First-principles data

[r²SCAN] Sc4SeS4 (P-1): net magnetic moment μ = 0.00 μB per atom
[r²SCAN] LaFe2AsN (Cmcm): net magnetic moment μ = 0.00 μB per atom
[optB88-vdW] CaAu(BF4)F6 (P3): net magnetic moment μ = 0.00 μB per atom
[r²SCAN] Al3 Au16 Be12 Cd2 Cu2 Ir10 (C2/m, monoclinic): net magnetic moment μ = 0.00 μB per atom
[r²SCAN] Al1 In1 O3 (R32, rhombohedral): net magnetic moment μ = 0.00 μB per atom
[r²SCAN] Al2 Co3 Y1 (P6_222, hexagonal): net magnetic moment μ = 0.77 μB per atom
[r²SCAN] C2 Mg1 W1 (R-3m, rhombohedral): net magnetic moment μ = 0.00 μB per atom
[r²SCAN] Cu1 In2 Sn2 (P4bm, tetragonal): net magnetic moment μ = 0.00 μB per atom
[r²SCAN] Cs1 F1 O3 W1 (P-1, triclinic): net magnetic moment μ = 0.00 μB per atom
[r²SCAN] sulvanite-type Cu3TaSe4: net magnetic moment μ = 0.00 μB per atom
[r2SCAN+rVV10] Ni1 Pd1 Se2 Te2 (Pm, monoclinic): net magnetic moment μ = 0.00 μB per atom
[r²SCAN] C2 Hf1 Ti2 (P-3m1, trigonal): net magnetic moment μ = 0.00 μB per atom
[r2SCAN+rVV10] La4 Te3 Zn1 (Pm-3m, cubic): net magnetic moment μ = 0.00 μB per atom
[r²SCAN] Ta8Ir8Cu3Ga3Sn5 (R3m): net magnetic moment μ = 0.00 μB per atom
[r²SCAN] As1 B2 P1 (Pna2_1, orthorhombic): net magnetic moment μ = 0.00 μB per atom
[r²SCAN] Mo4 N8 Sc3 (P6_3/mmc, hexagonal): net magnetic moment μ = 0.00 μB per atom